Simulation summary

At the r2SCAN+rVV10 level, EtOH adsorbed on fluorinated rutile SnO2(110), with 4.7 terminal F and 4.7 bridging F per nm² (coverage 0.78 per nm², intact) shows a min. d(O–Sn), adsorbate O to surface Sn of 2.22 Å, a minimum H-bond length, adsorbate O-H···F (H···acceptor distance) of 1.75 Å, a largest Δr(C–O) upon adsorption of 0.037 Å and a largest Δr(O–H) upon adsorption of 0.023 Å.